- CaMgTe2 [#59]: r2SCAN+rVV10 mean Ca Bader volume 14.4 Å3, mean Mg Bader volume 7.0 Å3, mean Te Bader volume 47.3 Å3